According to MS2, Hf2PbCaO6 (space group Imm2, #44) (remark: doubtful: it includes the strain energy of another functional's geometry) has an enthalpy of formation of -3.12 eV per atom.
According to PBEsol, AlIn3P3Sb (space group Pmm2, #25) (+2% (100) biaxial strain) (remark: without LO-TO splitting) has a top zone-centre optical mode of 364 cm⁻¹.